| Crystal | Space group | Functional | ΔE_f [eV/atom] |
|---|---|---|---|
| Fe₁₃Si₃ | Pm-3m | PBEsol | -0.3 |